Computed values

Q: What does PBEsol give for Zr₂FeHg (P4/mmm, no. 123)?
A: The net magnetic moment μ is 0.1 μ_B/atom.

Task: estimate the HSE06 result for Sc₃Te₂Se (P3̄m1, no. 164).
Answer: D(E) averaged from about 0.2 eV below to about 0.2 eV above EF 0.582 states/eV per atom

Task: estimate the r2SCAN result for ScZrInGa (P4mm, no. 99).
Answer: c-axis resistivity–mean free path product 25.44 10⁻¹⁶ Ω m²

Q: What does r2SCAN-L give for Ru2IrNi2Al5 (P4mm) (-3% uniaxial strain along [100])?
A: The calculated band-gap energy is 0.0 eV.

Q: What does PBEsol give for Y₃GaInN₅ (Imm2, no. 44)?
A: The formation energy is -1.0 eV atom⁻¹.

Task: estimate the HSE06+BSE result for CsBeBrCl2 (Cc) (+2.4% uniaxial strain along [100], other dimensions held).
Answer: EB of the lowest-lying direct exciton 0.905 eV, lowest bright exciton energy 5.504 eV and BSE refractive index at 589 nm 1.762

Task: estimate the PBEsol result for Ca₂GeS₃ (P3̄m1, no. 164).
Answer: Debye temperature from elastic wave velocities 429.0 K

Task: estimate the rigid-ion Morse (force field) result for CaGe₄O₉ (C2, no. 5) ((010) in-plane biaxial strain of +1%).
Answer: E_strain 1.815 meV/atom and average in-plane stress (tensile positive) 2.276 GPa

Q: What does PET-OMat-S (machine-learned potential) give for Al2CTe (I-42d)?
A: The bulk modulus B is 88 GPa.

Task: estimate the HISS result for ordered HgSn₀.₅Si₀.₅As₂ (I4̄, no. 82).
Answer: cell volume per atom 26 Å³ per atom

Task: estimate the WC result for BaCa₂O₃ (Immm, no. 71).
Answer: cell volume per atom 17 Å³ per atom

Q: What does HSE06 give for Zr₂WTa₃ (R3̄m, no. 166)?
A: The calculated band-gap energy is 0.0 eV.

Q: What does PBEsol give for ordered Sn₀.₂₅Ge₀.₇₅O₂ (C2/m, no. 12)?
A: The cell volume per atom is 10 Å³ per atom.

Task: estimate the HSE06 result for RbBaAs (P63/mmc).
Answer: cell volume per atom 35 Å³ per atom

Task: estimate the HSE06 result for NiAs-type ScTe (P63/mmc) (-2% uniaxial strain along [1-100]).
Answer: D(E) averaged from about 0.2 eV below to about 0.2 eV above EF 0.524 states/eV per atom, Fermi-surface average of vF 4.753 10⁵ m/s and uniaxial tensile stress (negative in compression) -1.436 GPa

Q: What does PBEsol give for ordered ZnGePSb₀.₅As₀.₅ (P1, no. 1)?
A: The aggregate compressional wave velocity VP is 5.001 km/s, the polycrystalline shear wave velocity is 2.873 km/s and the Debye temperature from elastic wave velocities is 338.0 K.

Q: What does r2SCAN give for Rb₂AgZrOF₅ (I4mm, no. 107)?
A: The formation energy is -3.0 eV atom⁻¹.

Task: estimate the r2SCAN result for Zn₆Te₅O (Pm, no. 6).
Answer: average of the 4 shortest interatomic distances from the Te site 2.638 Å

Q: What does PET-MAD-S 1.6 (machine-learned potential) give for RbInF₂Cl₂ (P4/mmm, no. 123) (remark: without LO-TO splitting)?
A: The highest Γ-point phonon frequency is 515 cm-1.

Task: estimate the HSE06 result for AgIrS₂ (R3̄m, no. 166) (at the lattice parameters of AuIrS₂).
Answer: calculated lowest direct band-gap energy E_dir 2.374 eV

Q: What does PBEsol give for Ti2MoNbC4 (P4mm)?
A: The bulk modulus B is 303 GPa.

Q: What does HSE06 give for Cs3SO4H (P-43m)?
A: The calculated band-gap energy is 3.9 eV.

Q: What does PBEsol give for MnMo3Co4 (I4/mmm)?
A: The D(E) averaged from about 0.4 eV below to about 0.4 eV above EF is 0.898 states/eV per atom, the spin polarization near the Fermi level is 6.38 %, the Hill shear modulus is 137.3 GPa, the Young's modulus E in the Hill approximation is 352.0 GPa, the maximum zone-centre vibrational frequency of the computational cell is 284.3 cm-1 and the highest spin moment of any atom is 1.494 μB.

Task: estimate the PBEsol result for LaAg₂Al₃ (P6/mmm, no. 191).
Answer: D(E) averaged from about 0.2 eV below to about 0.2 eV above EF 0.296 states/eV per atom, Hill shear modulus 51.05 GPa, Young's modulus E in the Hill approximation 129.2 GPa, C11 148.9 GPa, C12 63.71 GPa and C13 56.39 GPa